First-principles data

According to HSE06, a 2D sheet of Ge$_4$SSe$_2$Te [Pm] (2-layer stack) (remark: doubtful) has a valence band maximum below the vacuum level of 4.88 eV.
At the WC level, an ordered Ge$_{0.5}$Si$_{2.5}$C(11$\bar{2}$0) slab [P3m1] (6.7 Å thick film) shows a valence band maximum below the vacuum level of 4.53 eV.